Simulation summary

Formula  System  Theory  Remark  Result
amorphous MoO3 with 4.1 OH per nm² (a model of molybdenum's native oxide), carrying the product of Mo(MeCp)(CO)2(NO) → Mo(MeCp)(CO)(NO)* + CO  reaction Mo(MeCp)(CO)(NO)* + H2 → MoH(MeCp)(CO)(NO)* + H* (with that H on an atom that held the fragment, with further changes of bonds), 1.46 nm² cell  r2SCAN+rVV10  one patch of a glass that a learned potential made; the precursor's own reaction is doubtful  H-O distance at the transition state (a bond that the reaction forms) 1.46 Å; Mo-H distance at the transition state (a bond that the reaction forms) 1.91 Å; H-H distance at the transition state (a bond that the reaction breaks) 0.87 Å; lower bound on the transition state's imaginary frequency 466 cm-1; zero-point correction to the transition-state energy (relative to the separated reactants) 0.12 eV
amorphous WO3 with 4.1 × 10¹⁴ OH/cm² (model of W native oxide)  reaction C4H10O3P* + H2 → BuPO3H2 + H* at a full inhibitor layer of butylphosphonic acid (bound by BuPO3H2 + OH* → PC4H10O3* + H2O; 1.4 per nm²), A = 1.46 nm² per cell  r2SCAN+rVV10  one patch of a glass that a learned potential made  H-O distance at the transition state (a bond that the reaction forms) 1.19 Å; H-W distance at the transition state (a bond that the reaction forms) 2.00 Å; H-H distance at the transition state (a bond that the reaction breaks) 0.99 Å; O-W distance at the transition state (a bond that the reaction breaks) 2.03 Å; lower bound on the transition state's imaginary frequency 793 cm-1; zero-point correction to the transition-state energy (relative to the separated reactants) 0.13 eV
product state of O-H* + CoCp2 → O-Co(C5H5)* + CpH on a-SiO2 at 4.1 OH nm⁻²  reaction Co(C5H5)* + H2 → CoH(C5H5)* + H* (with that H on an atom that held the fragment), A = 1.45 nm² per cell  r2SCAN+rVV10  an unconfirmed saddle; one patch of a glass that a learned potential made; the precursor's own reaction is doubtful; the slab has a lower form  H-O distance at the transition state (a bond that the reaction forms) 1.07 Å; Co-H distance at the transition state (a bond that the reaction forms) 1.55 Å; H-H distance at the transition state (a bond that the reaction breaks) 1.35 Å; lower bound on the transition state's imaginary frequency 229 cm-1
bare TiN(100)  reaction C4H10O3P* + H2O → BuPO3H2 + OH* at a full inhibitor layer of butylphosphonic acid (bound by BuPO3H2 → PC4H10O3* + ½ H2; 5.6 per nm²), 1.78 nm² cell  r2SCAN+rVV10  -  H-O distance at the transition state (a bond that the reaction forms) 1.08 Å; O-H distance at the transition state (a bond that the reaction breaks) 1.30 Å; O-Ti distance at the transition state (a bond that the reaction breaks, shorter of two) 2.09 Å; O-Ti distance at the transition state (a bond that the reaction breaks, longer of two) 3.60 Å; lower bound on the transition state's imaginary frequency 405 cm-1; zero-point correction to the transition-state energy (relative to the separated reactants) 0.05 eV